{"compound": "ZnGeN2(010) surface", "space_group": "No. 14", "system": "15.9 Å slab", "method": "HSE06@PBE", "ionisation energy [eV]": 6.8}
{"compound": "C11b NbSi2", "system": "Re_Nb defect, substituted fraction x = 1/9", "method": "DFT-PBEsol", "density of states within about 0.4 eV of the Fermi energy [states/eV per atom]": 0.300}
{"compound": "ordered Cd0.2Mg0.4Zn0.4O", "space_group": "No. 8", "method": "DFT-PBE", "mixing energy relative to CdZn4O5 and CdMg4O5 in the Cm structure [meV/atom]": -6.430}
{"compound": "Zn3SSeTe", "space_group": "No. 156", "system": "neutral Te_i defect, 36-atom simulation cell, with respect to the elemental phases", "method": "PET-OMat-S (machine-learned potential)", "defect formation energy [eV]": 2.4}
{"compound": "Ni3Pd5Ag2Cu2In4", "space_group": "No. 8", "method": "DFT-PBEsol", "theoretical density [g/cc]": 10.54, "average distance from each atom to its closest neighbor [Å]": 2.663, "lattice parameter along the a axis [Å]": 11.01, "lattice parameter b [Å]": 8.948, "unit-cell parameter c [Å]": 5.562, "angle β between the conventional lattice vectors a and c [deg]": 119.8}
{"compound": "Sn3SiO8", "space_group": "R-3", "system": "F substituting for O (next to 3 Sn), 1 in 16", "method": "DFT-PBE", "lattice parameter along the a axis [Å]": 7.198, "unit-cell parameter c [Å]": 8.949, "mean dopant-site bond length (CN = 3) [Å]": 2.233, "lattice volume change on a per-atom basis [%]": 7.052}
{"compound": "ZrN", "system": "film, in (10-10) orientation,, approx. thickness 8 Å, Ta instead of the outermost Zr", "method": "DFT-PBEsol", "electron work function [eV]": 3.9}
{"compound": "ordered InTe0.5Se0.5", "system": "film, in (110) orientation,, film thickness ~9 Å, {100}-oriented with respect to the parent cubic axes, La in place of the outermost In", "method": "DFT-HSE06", "theoretical band gap [eV]": 0.0}